Computed values

crystal  symmetry  case  theory  remark  result
α-quartz SiO2(10-10) with 7.6 vicinal silanols per nm²  -  etch step (*O)3Si(OH) + HF(g) → (*O)2SiF(OH) + *OH (HF breaking the Si-O back bond, with a neighbouring group of the surface as the proton's relay), 1.31 nm² cell  RPBE//r2SCAN+rVV10  not checked against measurements  adsorption energy ΔE_ads of the unreacted species (more negative = more strongly bound) -0.32 eV; product energy relative to the separated reactants 0.18 eV; net energy change from non-interacting reactants to product at the preferred site among those tested -0.11 eV
fifth transition state in the aqueous cleavage of the Ge-N bond of GeF3-NH2 (a cluster model of the oxidised surface of a nitride of Ge) by water  -  3 further explicit waters, in pure water, associative path; at this point: Ge-N breaks and H transfer  ωB97M-V/SMD//B3LYP-D4  -  Wiberg bond index of the Ge–N bond to the leaving group 0.08; IAO atomic charge at the Ge centre 1.84 e; IAO charge on the leaving N -0.85 e
3C-SiC  F4̄3m  substitutional B on the Si site adjacent to substitutional Al on the Si site, 3C polytype, charge -1, spin 1/2, about Cs symmetry, nucleus: C with 1 B at 1.86 Å and 3 Si at 1.88 to 1.89 Å, 2.74 Å from the atom with the most spin  HSE  -  ¹³C Fermi contact term a 56.5 MHz; axial component b of the carbon-13 hyperfine tensor (A∥ = a + 2b) 15.1 MHz; Voronoi spin population of the atom 0.151 electrons; l = 0 projected spin population in the atom's PAW sphere 0.011 electrons; site-projected net spin of p character (PAW sphere) 0.086 electrons
borophosphosilicate glass with three B and two P to 14 Si (modelled as Si28B6P4O75)  -  reaction P=O + H2 → P(H)-OH of one molecule with one P=O bond, at one 1.45 Å bond picked as typical, with the attacked P bonded to O at 1.45, O at 1.56, O at 1.56 and O at 1.58 Å, and the double bond's O to 1 P  PBE0-D3(BJ) on r2SCAN+rVV10 geometries  not checked against measurements; the glass is a bond-switching model  insertion energy of the intact molecule from the gas phase to a site beside the bond in the empty glass 0.26 eV
reaction Si₂H₆* + I* → SiH₃SiH₂* + HI* on Si-terminated tetragonal MoSi₂(112) precovered with 5.6 I per nm²  -  1.24 nm² cell  rev-vdW-DF2  not checked against measurements; the surface itself rearranges; the layer rearranges into a higher form than its reference, and a lower one may exist; the search may have missed a lower arrangement of the layer  ΔE of reaction with adsorbates at infinite separation 0.48 eV
Ge(100)-(2×1), with one I on each dimer atom  -  etch step (*Ge)2(*GeI)GeI + HF(g) → (*Ge)2(*GeI)GeF + HI(g) (HF replacing I), 1.28 nm² cell  transition-state theory on HSE06-D3(BJ)//r2SCAN+rVV10 with a ωB97M-V cluster correction  r2SCAN+rVV10 missed its lab check on barriers  log10 of the rate in s⁻¹ at which a free site reacts over the barrier with the gas at 1 Torr, 25 °C -17.3; log10 of the rate in s⁻¹ at which a free site reacts over the barrier with the gas at 1 Torr, 250 °C -8.5; log10 of the rate in s⁻¹ at which a free site reacts over the barrier with the gas at 1 Torr, 600 °C -3.8; log10 k_ads→TS (s⁻¹) at 25 °C, adsorbed state as reactant -11.2; log10 k_ads→TS (s⁻¹) at 250 °C, adsorbed state as reactant -1.5
LiF(100) facet  -  ligand transfer F* + CF3COOH → CF3COO* + HF, which hands CF3COO to a top Li atom (originally bonded to 5 F), 1.18 nm² cell  r2SCAN+rVV10  -  change in zero-point energy on adsorption, before reaction 0.03 eV
(0001) face of β-Si₃N₄ (6.0 OH + 6.0 NH per nm²) after adsorption of 5.3 HF per nm²  -  1.50 nm² cell  r2SCAN+rVV10  a rebuilt layer, which a real surface needn't reach; from a provisional projection; the starting surface has a lower form  mean N–Si back-bond ICOHP on the unmodified surface (bonds that stay intact, surface N later lifted and bonded to 1 added H) -8.42 eV; mean ICOHP of unbroken N–Si backbonds after surface modification (lifted surface N bound to 1 added H) -9.01 eV